1. ZrHf2Se4Te2 (P3m1): r²SCAN+rVV10 density of states within about 0.2 eV of the Fermi level 0.145 states/eV per atom, shear modulus (Hill average) 21.73 GPa, Young's modulus (Hill average) 52.90 GPa, elastic constant C11 102.2 GPa, elastic constant C12 20.35 GPa, elastic constant C13 9.19 GPa